Simulation summary

RhPS (Pca2₁, no. 29)
functional: r2SCAN
total magnetic moment per atom: 0.00 μ_B/atom

CuGa2O4 (Pmma)
functional: r²SCAN+U
remark: the magnetic order is undecided
largest local moment: 0.76 Bohr magnetons
saturation magnetization: 0.16 T
energy gain of the FM state over the most stable alternative spin configuration: 0.1 meV per magnetic atom

CuZr2N3 (R-3m)
functional: r2SCAN
K0: 201 GPa

Cs4BiCu6SbF22 (Cm)
functional: HSE06
remark: the magnetic order is undecided
total magnetic moment per atom: 0.06 μ_B/atom

Fe₃CoGe₄ (R3, no. 146)
functional: r2SCAN
rigidity modulus: 77 GPa
elastic modulus (E): 193 GPa

ScMgNi₅ (R3m, no. 160)
functional: r2SCAN
heat of formation: -0.31 eV atom⁻¹

BaZr(BO₃)₂ (P2₁/m, no. 11)
functional: r2SCAN
heat of formation: -3.13 eV atom⁻¹

B2 RbF
functional: r2SCAN
mass density: 4.51 g/cm³
decomposition energy (negative if stable): 52 meV/atom
cohesive energy Ec: 3.63 eV atom⁻¹
expt.: RbF (Fm-3m): cohesive energy = 169.8 kcal/mol, or 3.682 eV per atom; RbF (NaCl structure, Fm-3m): density = 3.8665 g/cm³

Ag₂Bi₂O₃ (P1̄, no. 2)
functional: r²SCAN+rVV10
average volume per atom: 17.5 Å^3/atom

Cs3TlI4 (R-3m)
functional: r2SCAN
total magnetic moment per atom: 0.00 μ_B/atom

V₂Pd₄Au₃ (Immm, no. 71), double counting: fixed, bands: pbesol, kelvin: 600
functional: PBEsol+DMFT at 600 K with a fixed double counting
spectral weight on magnetic ions normalised to the total at the poorer edge of the DMFT energy gap, assigned 0 if there is no gap or a broad band sets it: 0.00 %

CrV3O7 (P-1)
functional: r²SCAN+U
rigidity modulus: 101 GPa
elastic modulus (E): 260 GPa